Task: estimate the GGA-PBEsol result for the (010) face of Ni1 Pt1 Si2 (space group Pmc21) (5.8 Å film).
Answer: surface energy 2.30 J/m²

Q: What does PET-OMAD-S (machine-learned potential) give for the (11-20) face of ordered In0.5Ga0.5As (space group P3m1) (6.2 Å film)?
A: The surface energy is 0.51 J/m².

Q: What does r²SCAN give for the (10-11) surface of GeBi2Se2Te2 (space group R-3m) (3.6 Å film) (remark: doubtful: it includes the strain energy of another functional's geometry)?
A: The surface energy is 0.32 J/m².

Task: estimate the MS2 result for the (11-20) surface of NaAuTe (space group P63/mmc) (4.7 Å film) (remark: doubtful: it includes the strain energy of another functional's geometry).
Answer: surface energy 0.29 J/m²

Task: estimate the revPBE result for the (110) face of Pt1 Rh1 (space group P4/mmm) (5.8 Å film) (remark: doubtful: it includes the strain energy of another functional's geometry).
Answer: surface energy 1.84 J/m²

Task: estimate the RPBE result for the (100) surface of ZrTiSi2 (space group Pmn21) (9.3 Å film) (remark: doubtful: it includes the strain energy of another functional's geometry).
Answer: surface energy 1.66 J/m²

Q: What does GGA-PBE give for the (100) face of Mo1 Ta1 W1 (space group I4mm) (9.5 Å film) (remark: doubtful: it includes the strain energy of another functional's geometry)?
A: The surface energy is 3.82 J/m².

Q: What does MACE-MPA-0 (machine-learned potential) give for the (010) face of Ir2 Se3 (space group Pbcn) (12.6 Å film)?
A: The surface energy is 0.64 J/m².